First-principles data

## Zr₂CAs in R3m, #160
DFT (r2SCAN) results
calculated VBM–CBM gap: 0.00 eV

## Ca2InCuP2 in P-6m2
r2SCAN+SOC results
calculated VBM–CBM gap: 0.00 eV

## Cd₅HgS₆ in P1, #1
DSH results
calculated VBM–CBM gap: 1.85 eV

## Nb₂Co₂NiAl in P2/m, #10
DFT-PBEsol results
calculated VBM–CBM gap: 0.00 eV